Calculated properties

formula & functional & remark & shortest bond from adsorbate Zn to surface W [Å] & shortest bond from adsorbate C to surface W [Å] & longest Zn-C bond length within the adsorbate [Å] & C-C bond length within the adsorbate [Å] \\
\hline
Zn(C2H5)2 on W(110) & rev-vdW-DF2 & some starts fell apart, so it may be short-lived & 2.60 & 2.33 & 2.34 & 1.53 \\